DFT results

Within HSE06, Ag4 Au4 Pd1 (#139) is found to have a theoretical band gap of 0.00 eV.